According to harmonic transition-state theory on r²SCAN+rVV10//rev-vdW-DF2, the reaction CF3CO* → CF3* + CO* on Rh(111) (remark: the same calculation in rev-vdW-DF2 missed its lab check on barriers; the slab's lower magnetic state isn't used) has a log10(kf/s⁻¹) at 200 °C of -1.0, a log10(kf/s⁻¹) at 300 °C of 1.5, a log10(kf/s⁻¹) at 400 °C of 3.3 and a log10 of the site-normalized backward rate constant in s⁻¹ at unit coverages, 300 °C of -8.1.
At the harmonic transition-state theory on optB88-vdW//rev-vdW-DF2 level, the surface reaction CoH(ads) → Co(ads) + H(ads) on Co(0001) (remark: the same calculation in rev-vdW-DF2 missed its lab check on barriers; the saddle is mainly another motion than the bond's breaking) shows a log10(kf/s⁻¹) at 200 °C of 12.6, a log10(kf/s⁻¹) at 300 °C of 12.7, a log10(kf/s⁻¹) at 400 °C of 12.8 and a log10 of the site-normalized backward rate constant in s⁻¹ at unit coverages, 300 °C of 10.4.
According to harmonic transition-state theory on RPBE//rev-vdW-DF2, the reaction CH3C(O)O* + O* → CH2C(O)O* + OH* on the Cu(111) surface (remark: no saddle was found on the path) has a log10 of the forward reaction rate per site in s⁻¹ at unit coverages and 200 °C of -0.4, a log10 of the forward reaction rate per site in s⁻¹ at unit coverages and 300 °C of 2.0, a log10 of the forward reaction rate per site in s⁻¹ at unit coverages and 400 °C of 3.8 and a log10 of the site-normalized backward rate constant in s⁻¹ at unit coverages, 300 °C of 12.2.
According to harmonic transition-state theory on rev-vdW-DF2, the reaction RhHCl2* → RhCl2* + H* on Al/Rh-terminated RhAl(110) (remark: this method missed its lab check on barriers) has a log10(kf/s⁻¹) at 200 °C of 10.6, a log10(kf/s⁻¹) at 300 °C of 11.0, a log10(kf/s⁻¹) at 400 °C of 11.3 and a log10 of the site-normalized backward rate constant in s⁻¹ at unit coverages, 300 °C of 8.4.
According to harmonic transition-state theory on optB88-vdW//rev-vdW-DF2, the reaction N2H4* + I* → NH2NH* + HI* on Mo(110) (remark: the same calculation in rev-vdW-DF2 missed its lab check on barriers) has a log10 of the forward reaction rate per site in s⁻¹ at unit coverages and 200 °C of -6.0, a log10 of the forward reaction rate per site in s⁻¹ at unit coverages and 300 °C of -2.5, a log10 of the forward reaction rate per site in s⁻¹ at unit coverages and 400 °C of -0.1 and a log10 of the site-normalized backward rate constant in s⁻¹ at unit coverages, 300 °C of 6.6.
According to harmonic transition-state theory on RPBE//rev-vdW-DF2, *Mo(PF3)5 → *Mo(PF3)4 + *PF3 on the Si-terminated (112) facet of tetragonal-phase MoSi2 has a log10(kf/s⁻¹) at 200 °C of 3.0, a log10(kf/s⁻¹) at 300 °C of 4.9 and a log10(kf/s⁻¹) at 400 °C of 6.3.
According to harmonic transition-state theory on optB88-vdW//rev-vdW-DF2, N2H4(ads) → NH2NH(ads) + H(ads) on Ru(0001) at a NH precoverage of 5.9 nm⁻² (1.02 nm² of surface per periodic cell) (remark: the same calculation in rev-vdW-DF2 missed its lab check on clean surfaces' barriers) has a log10(kf/s⁻¹) at 200 °C of 7.2, a log10(kf/s⁻¹) at 300 °C of 8.2, a log10(kf/s⁻¹) at 400 °C of 8.9 and a log10 of the site-normalized backward rate constant in s⁻¹ at unit coverages, 300 °C of 3.0.
According to harmonic transition-state theory on r²SCAN+rVV10//rev-vdW-DF2, the reaction AlH(Me-amd)* → Al(Me-amd)* + H* on Ir(111) (Me-amd: N,N'-dimethylacetamidinate) (remark: the same calculation in rev-vdW-DF2 missed its lab check on barriers; a bond is so stretched that an adsorbate may be little more than its pieces) has a log10(kf/s⁻¹) at 200 °C of 11.5, a log10(kf/s⁻¹) at 300 °C of 11.8 and a log10(kf/s⁻¹) at 400 °C of 12.0.
At the harmonic transition-state theory on rev-vdW-DF2 level, hydrogen transfer from adsorbed SiH2Cl to the Si-terminated HfSi(210) surface (b < c < a setting) to form adsorbed SiHCl (remark: this method missed its lab check on barriers) shows a log10(kf/s⁻¹) at 200 °C of 10.3, a log10(kf/s⁻¹) at 300 °C of 10.8, a log10(kf/s⁻¹) at 400 °C of 11.1 and a log10 of the site-normalized backward rate constant in s⁻¹ at unit coverages, 300 °C of 10.8.
According to harmonic transition-state theory on optB88-vdW//rev-vdW-DF2, the step Co(c-CCHCHCHCH)(CO)2(ad) → Co(CO)2(ad) + c-CCHCHCHCH(ad) at the Al/Co-terminated (110) face of CoAl (remark: the same calculation in rev-vdW-DF2 missed its lab check on barriers; no saddle, and the path may rise further) has a log10(kf/s⁻¹) at 200 °C of -0.6, a log10(kf/s⁻¹) at 300 °C of 1.9, a log10(kf/s⁻¹) at 400 °C of 3.7 and a log10 of the site-normalized backward rate constant in s⁻¹ at unit coverages, 300 °C of 6.4.
According to harmonic transition-state theory on optB88-vdW//rev-vdW-DF2, *PF3 → *PF2 + *F on the Al/Ir-terminated IrAl(110) facet (remark: the same calculation in rev-vdW-DF2 missed its lab check on barriers; no saddle, as the path falls straight to the products) has a log10(kf/s⁻¹) at 200 °C of 11.0, a log10(kf/s⁻¹) at 300 °C of 11.3, a log10(kf/s⁻¹) at 400 °C of 11.5, a log10 of the site-normalized backward rate constant in s⁻¹ at unit coverages, 300 °C of 9.3 and a log10 γ at 300 °C, γ = reaction probability per gas-surface collision of 0.0.
According to harmonic transition-state theory on r²SCAN+rVV10//rev-vdW-DF2, the reaction Al(C2H5)Cl2* → AlCl2* + C2H5* on Al/Ni-terminated NiAl(110) (remark: the same calculation in rev-vdW-DF2 missed its lab check on barriers) has a log10(kf/s⁻¹) at 200 °C of 5.0, a log10(kf/s⁻¹) at 300 °C of 6.3, a log10(kf/s⁻¹) at 400 °C of 7.2, a log10 of the site-normalized backward rate constant in s⁻¹ at unit coverages, 300 °C of 10.1 and a log10 γ at 300 °C, γ = reaction probability per gas-surface collision of 0.0.
At the harmonic transition-state theory on RPBE//rev-vdW-DF2 level, Co(CH2CHCH2)(a) → Co(a) + CH2CHCH2(a) on the CoSi2(111) surface terminated by Si shows a log10(kf/s⁻¹) at 200 °C of 3.4, a log10(kf/s⁻¹) at 300 °C of 5.1, a log10(kf/s⁻¹) at 400 °C of 6.2 and a log10 of the site-normalized backward rate constant in s⁻¹ at unit coverages, 300 °C of 11.6.
According to harmonic transition-state theory on rev-vdW-DF2, the reaction Cu(acac)2* → Cu(CH3C(O)CHC(CH2)O)(acac)* + H* on Al-terminated θ-CuAl2(001) precovered with 1.1 acac per nm² (1.83 nm² cell, acac: acetylacetonate) (remark: this method missed its lab check on clean surfaces' barriers; it may split as it lands; may be too fast, as any rise to the separated fragments isn't counted) has a log10(kf/s⁻¹) at 200 °C of 4.0, a log10(kf/s⁻¹) at 300 °C of 5.4 and a log10(kf/s⁻¹) at 400 °C of 6.4.
According to harmonic transition-state theory on rev-vdW-DF2, the reaction Al(Me-amd)(CH3)* → Al(CH3)* + Me-amd* on Al-terminated RuAl(100) (Me-amd: N,N'-dimethylacetamidinate) (remark: this method missed its lab check on barriers) has a log10(kf/s⁻¹) at 200 °C of 6.8, a log10(kf/s⁻¹) at 300 °C of 8.1, a log10(kf/s⁻¹) at 400 °C of 9.1 and a log10 of the site-normalized backward rate constant in s⁻¹ at unit coverages, 300 °C of 10.7.
According to harmonic transition-state theory on r²SCAN+rVV10//rev-vdW-DF2, the reaction (CH3)3CNH2* → CH3C(CH2)(CH3)NH2* + H* on Mo/N-terminated β-Mo2N(001) (remark: the same calculation in rev-vdW-DF2 missed its lab check on barriers) has a log10(kf/s⁻¹) at 200 °C of 6.3, a log10(kf/s⁻¹) at 300 °C of 7.3, a log10(kf/s⁻¹) at 400 °C of 8.0, a log10 of the site-normalized backward rate constant in s⁻¹ at unit coverages, 300 °C of 4.6 and a log10 γ at 300 °C, γ = reaction probability per gas-surface collision of 0.0.
According to harmonic transition-state theory on r²SCAN+rVV10//rev-vdW-DF2, *CH2NCH2 → *CH2N + *CH2 on the Si-terminated (112) facet of tetragonal-phase WSi2 (remark: the same calculation in rev-vdW-DF2 missed its lab check on barriers; the surface itself rearranges) has a log10(kf/s⁻¹) at 200 °C of -7.3, a log10(kf/s⁻¹) at 300 °C of -3.7, a log10(kf/s⁻¹) at 400 °C of -1.2 and a log10 of the site-normalized backward rate constant in s⁻¹ at unit coverages, 300 °C of -5.2.
At the harmonic transition-state theory on r²SCAN+rVV10//rev-vdW-DF2 level, the reaction Ti(CH3NCH2)(N(CH3)2)* → Ti(N(CH3)2)* + CH3NCH2* on Si/Ti-terminated C54-TiSi2(131) (axes a < b < c) (remark: the same calculation in rev-vdW-DF2 missed its lab check on barriers; the barrier may be too low, as DFT didn't follow the whole path) shows a log10(kf/s⁻¹) at 200 °C of -6.5, a log10(kf/s⁻¹) at 300 °C of -3.2, a log10(kf/s⁻¹) at 400 °C of -0.9 and a log10 of the site-normalized backward rate constant in s⁻¹ at unit coverages, 300 °C of 6.4.
According to harmonic transition-state theory on optB88-vdW//rev-vdW-DF2, the reaction CH4* → CH3* + H* on Si-terminated ZrSi2(021) (axes c < a < b) (remark: the same calculation in rev-vdW-DF2 missed its lab check on barriers) has a log10(kf/s⁻¹) at 200 °C of -2.3, a log10(kf/s⁻¹) at 300 °C of -0.3, a log10(kf/s⁻¹) at 400 °C of 1.2, a log10 of the site-normalized backward rate constant in s⁻¹ at unit coverages, 300 °C of -4.1 and a log10 γ at 300 °C, γ = reaction probability per gas-surface collision of -11.3.
At the harmonic transition-state theory on RPBE//rev-vdW-DF2 level, the reaction Ta(HI)N* → TaN* + HI* on N-terminated ε-TaN(10-11) (remark: the saddle is mainly another motion than the bond's breaking; further bonds break past the saddle) shows a log10(kf/s⁻¹) at 200 °C of 8.1, a log10(kf/s⁻¹) at 300 °C of 8.9, a log10(kf/s⁻¹) at 400 °C of 9.6 and a log10 of the site-normalized backward rate constant in s⁻¹ at unit coverages, 300 °C of 7.0.
According to harmonic transition-state theory on r²SCAN+rVV10//rev-vdW-DF2, the reaction CHC* → CH* + C* on Si-terminated TiSi(210) (axes b < c < a) (remark: the same calculation in rev-vdW-DF2 missed its lab check on barriers; the surface itself rearranges) has a log10(kf/s⁻¹) at 200 °C of 0.2, a log10(kf/s⁻¹) at 300 °C of 2.5, a log10(kf/s⁻¹) at 400 °C of 4.2 and a log10 of the site-normalized backward rate constant in s⁻¹ at unit coverages, 300 °C of 7.3.
At the harmonic transition-state theory on rev-vdW-DF2 level, *Ti(NH)F3 → *TiNF3 + *H on the N/Ti-terminated TiN(100) facet (remark: this method missed its lab check on barriers) shows a log10(kf/s⁻¹) at 200 °C of -1.8, a log10(kf/s⁻¹) at 300 °C of 0.7, a log10(kf/s⁻¹) at 400 °C of 2.5 and a log10 of the site-normalized backward rate constant in s⁻¹ at unit coverages, 300 °C of 8.4.
At the harmonic transition-state theory on r²SCAN+rVV10//rev-vdW-DF2 level, the surface reaction AlClF2* → AlClF* + F* on the Al-terminated γ-TiAl(110) surface (remark: the same calculation in rev-vdW-DF2 missed its lab check on barriers; the slab's lower magnetic state isn't used) shows a log10(kf/s⁻¹) at 200 °C of 4.5, a log10(kf/s⁻¹) at 300 °C of 6.0, a log10(kf/s⁻¹) at 400 °C of 7.1, a log10 of the site-normalized backward rate constant in s⁻¹ at unit coverages, 300 °C of 10.4 and a log10 γ at 300 °C, γ = reaction probability per gas-surface collision of 0.0.
At the harmonic transition-state theory on optB88-vdW//rev-vdW-DF2 level, CH3OH* -> CH2OH* + H* on PtSi(011) with Si termination, in the b < a < c setting (remark: the same calculation in rev-vdW-DF2 missed its lab check on barriers) shows a log10(kf/s⁻¹) at 200 °C of -0.6, a log10(kf/s⁻¹) at 300 °C of 1.8, a log10(kf/s⁻¹) at 400 °C of 3.5, a log10 of the site-normalized backward rate constant in s⁻¹ at unit coverages, 300 °C of -3.2 and a log10 γ at 300 °C, γ = reaction probability per gas-surface collision of -7.9.